Calculated properties

HSE06 gives the (11-20) surface plane of Al2InPSb2 in P3m1, no. 156 (film 8.5 angstroms in thickness) a VBM depth below vacuum of 5.3 eV. r2SCAN gives the (010) surface plane of VHfO4 in P2/c, no. 13 (film 15.3 angstroms in thickness) a VBM depth below vacuum of 5.7 eV. r2SCAN gives a 2D slab of alpha-zirconium(II) iodide (thickness of 4 layers) a VBM depth below vacuum of 4.1 eV. PBEsol predicts that the (110) surface of Cs2AgGaCl6 in Fm-3m (7.2 Å film) has a VBM depth below vacuum of 6.5 eV. r2SCAN gives the (100) surface of Cd2Hg3Te5 in Imm2 (4.6 Å film) a VBM depth below vacuum of 5.4 eV. PBEsol predicts that the (001) surface plane of Au2BaSiSe4 in I222, no. 23 (film 12.4 angstroms in thickness) has a VBM depth below vacuum of 4.9 eV. HSE06 gives the (010) surface plane of Sr2ZnNBi in P21/m, no. 11 (film 4.2 angstroms in thickness) a VBM depth below vacuum of 2.7 eV. HSE12 predicts that the (001) surface plane of BiLaO4 in C2/c, no. 15 (film 10.3 angstroms in thickness) has a VBM depth below vacuum of 7.0 eV. LDA predicts that the (110) surface plane of SnPb4SSe4 in I4/m, no. 87 (film 13.5 angstroms in thickness) has a VBM depth below vacuum of 4.7 eV. HSE06 predicts that the (110) surface plane of CdCaBaPAs in Cmc21, no. 36 (film 12.7 angstroms in thickness) has a VBM depth below vacuum of 3.2 eV. HSE12 gives the (11-20) surface plane of double perovskite CoFeLa2O6 in R-3, no. 148 (film 8.2 angstroms in thickness) a VBM depth below vacuum of 6.6 eV. PBE0@PBE predicts that the (100) surface plane of tetragonal hafnium dioxide (film 5.3 angstroms in thickness) (remark: doubtful: the cell's symmetry or starting geometry may have kept it from a lower structure) has a VBM depth below vacuum of 6.3 eV. N12-SX predicts that the (11-20) surface plane of CuInS2 (copper indium disulfide) in R3m, no. 160 (film 9.7 angstroms in thickness) has a VBM depth below vacuum of 5.1 eV. Experimentally, CuInS2 (I-42d) has an ionisation energy of 5.05 eV. EV93 gives the (001) surface of CsAuTe2Se in C2/c (11.4 Å film) a VBM depth below vacuum of 4.4 eV. HSE06 gives the (010) surface plane of MgCa5S6 in C2/m, no. 12 (film 11.8 angstroms in thickness) a VBM depth below vacuum of 5.0 eV. LDA predicts that a sheet of SiP in R-3m (2 layers) has a VBM depth below vacuum of 5.4 eV. r2SCAN gives a (11-20) film of FrLuS2 (about 8 Å thick (on the ordered crystal's own axes), with Rb for the outermost Fr) a VBM depth below vacuum of 4.6 eV. HSE06 predicts that the (110) surface plane of InNaFr2F6 in Fm-3m, no. 225 (film 12.7 angstroms in thickness) has a VBM depth below vacuum of 8.8 eV. HSE06 predicts that the (100) surface plane of In6P5As in C2, no. 5 (film 18.8 angstroms in thickness) has a VBM depth below vacuum of 5.5 eV. r2SCAN gives the (001) surface of YCuS2 in P212121 (12.4 Å film) a VBM depth below vacuum of 5.6 eV. r2SCAN gives the (010) surface of SrN6 in Fddd (5.7 Å film) a VBM depth below vacuum of 6.0 eV. HSEsol+SOC gives the (101) surface of Rb2TeCl2Br4 in I4/m (18.3 Å film) a VBM depth below vacuum of 6.5 eV. r2SCAN predicts that the (110) surface of LaInPo2 in Amm2 (9.7 Å film) has a VBM depth below vacuum of 3.8 eV. HSE06+D3 predicts that a 2D slab of Te2O3F2 in P-1, no. 2 (1 monolayer) has a VBM depth below vacuum of 8.2 eV. MS-B86bl predicts that the (110) surface of BaAu2Si in I41/amd (3.8 Å film) has a VBM depth below vacuum of 3.3 eV. r2SCAN gives the Ge_{Bi} defect (next to 2 S and 4 Te) in a sheet of Bi2Sb4S4Te5 (substituted fraction x = 1/4) (remark: doubtful) a VBM depth below vacuum of 5.2 eV. LDA gives a 2D slab of TiS3 (titanium trisulphide) in Cmcm, no. 63 (thickness of 3 layers) a VBM depth below vacuum of 5.3 eV. PBEsol gives the (100) surface plane of TaZrScO6 in P42nm, no. 102 (film 4.8 angstroms in thickness) a VBM depth below vacuum of 7.7 eV. HSE06 gives the (11-20) surface plane of PtRbCsC2 in P3m1, no. 156 (film 11.0 angstroms in thickness) a VBM depth below vacuum of 2.3 eV. PBEsol predicts that the (010) surface plane of CaNb2O6 (calcium metaniobate) in C2/m, no. 12 (film 5.7 angstroms in thickness) has a VBM depth below vacuum of 6.5 eV. PBEsol gives the (100) surface plane of Zn2Cd2MgS5 in Imm2, no. 44 (film 7.9 angstroms in thickness) a VBM depth below vacuum of 6.0 eV. HSE06 gives the (11-20) surface plane of ordered Ga0.5Al0.5Bi in R3m, no. 160 (film 11.2 angstroms in thickness) a VBM depth below vacuum of 4.5 eV.